Crystal  Case  Method  Remark  C_Q(¹⁷O) [MHz]
amorphous InGaZnO4 (cooled at 270 K/ps)  O atom (bonded to 2 In and 1 Ga; 3.16 Å from the defect) at interstitial H (charge -1; as H on metal; nearest metals Ga at 1.6 Å, Zn at 3.0 Å, In at 3.0 Å, Zn at 3.1 Å and Ga at 3.2 Å)  HSE06 on r2SCAN geometries  such values missed their lab check; a learned potential made the glass; usually not the lowest form at this charge; includes a lasting rearrangement of the glass  6.28